First-principles data

[PBEsol0] Zr2Sn3Se10 (C2/m): calculated largest energy gap near the Fermi level = 1.733 eV, calculated E_LUMO − E_HOMO = 1.733 eV